formula & symmetry & system & method & remark & result & measured \\
\hline
Fe$_2$YLaO$_6$ & P4/mmm & - & RPBE & - & electronic DOS in a window of about ±0.2 eV centered on the Fermi energy 0.473 states/eV per atom; spin polarization around the Fermi energy -54.01 %; max. atomic spin moment m$_s$ 2.643 μB & - \\
SnCd$_2$Se$_3$ & P$\bar{3}$m1 & - & r²SCAN & - & electronic DOS in a window of about ±0.2 eV centered on the Fermi energy 0.059 states/eV per atom & - \\
ordered W$_{0.5}$Mo$_{0.5}$S$_3$ & Amm2 & - & r²SCAN & - & electronic DOS in a window of about ±0.2 eV centered on the Fermi energy 0.285 states/eV per atom & - \\
ordered PtGe$_{0.5}$Si$_{0.5}$ & Pmc2$_1$ & - & r²SCAN & - & electronic DOS in a window of about ±0.2 eV centered on the Fermi energy 0.224 states/eV per atom & - \\
Nb$_3$Ti$_2$C$_2$N$_3$ & R3m & at 6 GPa & GGA-PBEsol & - & electronic DOS in a window of about ±0.2 eV centered on the Fermi energy 0.360 states/eV per atom & - \\
Ni$_3$Pt$_2$Ge$_2$Si$_3$ & P3m1 & - & LDA & - & electronic DOS in a window of about ±0.2 eV centered on the Fermi energy 0.458 states/eV per atom & - \\
Heusler SnTiRu$_2$ & Fm$\bar{3}$m & on the lattice of Ru2FeSn & GGA-PBEsol & - & electronic DOS in a window of about ±0.2 eV centered on the Fermi energy 0.099 states/eV per atom; Voigt–Reuss–Hill shear modulus 130.9 GPa; Hill-averaged Young's modulus 338.1 GPa; stiffness matrix element C11 439.2 GPa; stiffness matrix element C12 184.6 GPa; stiffness matrix element C44 133.4 GPa & - \\
WZrC$_2$ & Pmm2 & - & r²SCAN & - & electronic DOS in a window of about ±0.2 eV centered on the Fermi energy 0.697 states/eV per atom; mean Fermi velocity ⟨v$_F$⟩ 3.059 10⁵ m/s & - \\
NiPtGe$_2$ & Pmc2$_1$ & - & r²SCAN & - & electronic DOS in a window of about ±0.2 eV centered on the Fermi energy 0.285 states/eV per atom & - \\
FeNi & Pm$\bar{3}$m & - & LDA & - & electronic DOS in a window of about ±0.2 eV centered on the Fermi energy 1.582 states/eV per atom; spin polarization around the Fermi energy -81.52 %; max. atomic spin moment m$_s$ 2.837 μB & Fe0.5Ni0.5 (alloy, Fm-3m): ordered moment 2.54 μB (single crystal, for Fe, 300 K, disordered, neutron scattering) \\
CsCl-type LaAg & Pm$\bar{3}$m & -1% biaxial strain in the (001) plane & GGA-PBEsol & - & electronic DOS in a window of about ±0.2 eV centered on the Fermi energy 1.073 states/eV per atom; mean Fermi velocity ⟨v$_F$⟩ 4.478 10⁵ m/s & - \\
WNbAsP$_3$ & Cm & +2.4% biaxial strain in the (001) plane & r²SCAN & - & electronic DOS in a window of about ±0.2 eV centered on the Fermi energy 0.422 states/eV per atom & - \\
GePb$_3$C$_3$Sn & Pmm2 & -1.5% uniaxial strain along [100] & r²SCAN & - & electronic DOS in a window of about ±0.2 eV centered on the Fermi energy 0.169 states/eV per atom; stress along the uniaxial loading direction (positive for tension) -1.709 GPa & - \\
Ni$_6$FePt & Fm$\bar{3}$m & - & GGA-PBEsol & - & electronic DOS in a window of about ±0.2 eV centered on the Fermi energy 1.146 states/eV per atom; spin polarization around the Fermi energy -68.21 %; max. atomic spin moment m$_s$ 2.966 μB & - \\
In2NAs & R3m & +3% biaxial strain in the (11-20) plane & GGA-PBE & - & electronic DOS in a window of about ±0.2 eV centered on the Fermi energy 0.214 states/eV per atom; E$_{strained}$ − E$_{unstrained}$ 13.70 meV atom⁻¹; mean in-plane stress (negative in compression) 3.101 GPa & - \\
ordered Si$_{0.5}$Sn$_{0.5}$ & Pm$\bar{3}$m & - & GGA-PBE & - & electronic DOS in a window of about ±0.2 eV centered on the Fermi energy 0.559 states/eV per atom; mean Fermi velocity ⟨v$_F$⟩ 13.53 10⁵ m/s; total-energy difference E − E_C222 163.2 meV atom⁻¹ & - \\
PbGe & P6$_3$mc & +1.5% biaxial strain in the (11-20) plane, other dimensions held & LDA (VWN) & - & electronic DOS in a window of about ±0.2 eV centered on the Fermi energy 0.207 states/eV per atom; mean Fermi velocity ⟨v$_F$⟩ 4.837 10⁵ m/s & - \\
MoNbSe$_4$ & - & 2D form, +1.6% biaxial strain in its plane & GFN1-xTB (tight binding) & - & electronic DOS in a window of about ±0.2 eV centered on the Fermi energy 0.754 states/eV per atom; E$_{strained}$ − E$_{unstrained}$ 4.032 meV atom⁻¹; average in-plane stress σ$_{2D}$ (+ tensile, − compressive) 1.169 N/m & - \\
AgCu2Co2 & R3m & on the lattice of AgCu2Al2 & vdW-DF-cx & - & electronic DOS in a window of about ±0.2 eV centered on the Fermi energy 1.237 states/eV per atom; spin polarization around the Fermi energy -74.34 %; max. atomic spin moment m$_s$ 1.735 μB & - \\
body-centered cubic tungsten & - & - & WC & - & electronic DOS in a window of about ±0.2 eV centered on the Fermi energy 0.470 states/eV per atom; mean Fermi velocity ⟨v$_F$⟩ 8.039 10⁵ m/s & - \\
ZrWS$_3$Se & P3m1 & - & r2SCAN+D3(BJ) & doubtful & electronic DOS in a window of about ±0.2 eV centered on the Fermi energy 0.203 states/eV per atom & - \\
Sn$_2$Ag$_3$Ni$_3$ & P4mm & at 10 GPa & GGA-PBEsol & - & electronic DOS in a window of about ±0.2 eV centered on the Fermi energy 0.429 states/eV per atom & - \\
Hf & Im-3m & - & optB88-vdW & - & electronic DOS in a window of about ±0.2 eV centered on the Fermi energy 1.919 states/eV per atom; mean Fermi velocity ⟨v$_F$⟩ 3.896 10⁵ m/s & - \\
CrWGe$_2$Si$_2$ & Amm2 & +2% biaxial strain in the (001) plane & r2SCAN+SOC & doubtful & electronic DOS in a window of about ±0.2 eV centered on the Fermi energy 0.108 states/eV per atom & - \\
NiPdSi$_2$ & P2$_1$/m & +1% biaxial strain in the (001) plane & GGA-PBE & - & electronic DOS in a window of about ±0.2 eV centered on the Fermi energy 0.316 states/eV per atom; E$_{strained}$ − E$_{unstrained}$ 1.926 meV atom⁻¹; mean in-plane stress (negative in compression) 2.277 GPa & - \\
AsNbTe$_4$ & Cmmm & at 0.5 GPa & r²SCAN & doubtful & electronic DOS in a window of about ±0.2 eV centered on the Fermi energy 0.378 states/eV per atom & - \\
CsCl-type FeTi & - & - & LDA & - & electronic DOS in a window of about ±0.2 eV centered on the Fermi energy 0.333 states/eV per atom; mean Fermi velocity ⟨v$_F$⟩ 4.278 10⁵ m/s & - \\
CoNiGeSi & Pmc21 & +5.4% shear strain between [001] and [100] & LDA & - & electronic DOS in a window of about ±0.2 eV centered on the Fermi energy 0.351 states/eV per atom; E$_{strained}$ − E$_{unstrained}$ 16.65 meV atom⁻¹; shear stress τ 8.200 GPa & - \\
GaTi$_6$Sb & P$\bar{6}$m2 & at 2.5 GPa & GGA-PBE & - & electronic DOS in a window of about ±0.2 eV centered on the Fermi energy 1.012 states/eV per atom & - \\
TiMo3CN3 & P3m1 & +0.8% biaxial strain in the (0001) plane & GGA-PBEsol & - & electronic DOS in a window of about ±0.2 eV centered on the Fermi energy 0.317 states/eV per atom; E$_{strained}$ − E$_{unstrained}$ 2.782 meV atom⁻¹; mean in-plane stress (negative in compression) 5.701 GPa & - \\
PtCoAl4 & I422 & - & r²SCAN & - & electronic DOS in a window of about ±0.2 eV centered on the Fermi energy 0.504 states/eV per atom & - \\
GeGa$_2$Te$_4$ & R$\bar{3}$m & +1.5% uniaxial strain along [0001] & rev-vdW-DF2 & - & electronic DOS in a window of about ±0.2 eV centered on the Fermi energy 0.398 states/eV per atom; E$_{strained}$ − E$_{unstrained}$ 0.171 meV atom⁻¹; stress along the uniaxial loading direction (positive for tension) 0.360 GPa & - \\